Computed values

HSE06 gives the Ta_Hf–La_Hf pair in ferroelectric orthorhombic hafnia (charge +1, spin 1/2, about C1 symmetry, nucleus: Ta with 7 O at 1.93 to 2.24 Å, part of the defect, 5.1 Å from the atom with the most spin) (remark: transition-metal guests' couplings missed their lab check; a lower, rearranged state exists; the PAW potential made test molecules' isotropic parts too large; the electron may be partly the host's own; the isotropic part lacks core polarization; in a test radical the isotropic part was over 25% off the all-electron value) an isotropic hyperfine interaction parameter for tantalum-181 of -1.06 MHz.